Calculated properties

1. tetragonal Al4N2PAs (I-4): HSE06 hybrid DFT calculated E_g 1.93 eV
2. triclinic I8Br3Cl (P1): DD-r2SCANH calculated E_g 2.58 eV
3. Au2HgGeTe4 (I-42m), on the lattice of Au2HgSiTe4: HSE03 calculated E_g 0.00 eV
4. Cd4Zn2SeS3Te2 (C2): GW (G0W0@PBEsol) calculated E_g 1.14 eV
5. rhombohedral ordered In0.5GaAl0.5O3 (R-3), P = 2.5 GPa: DFT-LDA calculated E_g 2.62 eV
6. orthorhombic ordered CdS0.25Se0.5Te0.25 (Pmm2): DFT (PBEsol) calculated E_g 0.41 eV
7. monoclinic Al2Ga3InP4As2 (Cm): HSE06 hybrid DFT calculated E_g 1.86 eV
8. GaAl3As2PSb (Pm), -1% biaxial strain in the (001) plane: DFT-LDA (remark: doubtful: the gap is so narrow that the bands may be crossed or inverted) calculated E_g 0.12 eV
9. LaPdZnGe2 (I-4m2), -2% biaxial strain in the (110) plane: HSE06 hybrid DFT calculated E_g 0.00 eV
10. BaMgO2 (Pmma): B1WC calculated E_g 0.78 eV
11. tetragonal ordered Ga2CS0.5Se0.5 (I-4): r2SCAN meta-GGA calculated E_g 1.78 eV
12. monoclinic Zn2MgC3N6 (C2/m): evGW@r2SCAN calculated E_g 5.15 eV
13. monoclinic tristrontium tungstate (C2/m): DD-RSH-CAM calculated E_g 5.89 eV
14. orthorhombic ordered Mg0.4Cd0.6Se0.4Te0.6 (Imm2), P = 2 GPa: HSE06 hybrid DFT calculated E_g 2.04 eV
15. trigonal Mg5BaP4 (P-3m1), +0.75% [1-100] uniaxial strain: DD-r2SCANH calculated E_g 1.77 eV
16. tetragonal AgNi3Ru2 (P4/mmm): DFT (PBEsol) calculated E_g 0.00 eV